DFT results

1. Ta₉Bi(001) (Pmmn): r2SCAN+rVV10 work function Φ 4.52 eV
2. Pb₅Sn₄Te₁₀(0001) (R-3m): DFT-r2SCAN work function Φ 5.61 eV
3. NiCuBe2 (Fm-3m), (110) surface, no spin: DFT-PBE work function Φ 5.04 eV
4. antiperovskite Ca₃SnO(110): DFT-PBE work function Φ 1.90 eV
5. CsCl-type VMn(211): DFT-r2SCAN work function Φ 3.93 eV
6. LiPd₂Pb(110) (Fm-3m): DFT-PBE work function Φ 4.01 eV
7. LaScCu2 (P4/mmm), (110) surface: DFT-r2SCAN work function Φ 3.00 eV
8. Pd₃H₄(100) (Fm-3m): r2SCAN+rVV10 work function Φ 5.39 eV
9. Ca₂Pd₃Ge(10-11) (R-3m): DFT-r2SCAN work function Φ 2.78 eV
10. YPd (Cmcm), (010) surface: DFT-r2SCAN work function Φ 2.99 eV
11. Ba₂Pt(110) (Pnnm): DFT-PBE work function Φ 2.47 eV
12. BaAg₂Al₂(001) (I4/mmm): DFT-PBE work function Φ 1.85 eV
13. Ta4N5 (I4/m), (130) surface: DFT-PBE work function Φ 3.25 eV
14. BaNiSn(010) (Pnma), treated as non-magnetic: DFT-r2SCAN work function Φ 2.62 eV
15. BaCuGe(10-12) (P6₃/mmc): r2SCAN+rVV10 work function Φ 3.11 eV
16. Ca2Th5Si12 (P6/mmm), (0001) surface: r2SCAN+rVV10 work function Φ 3.35 eV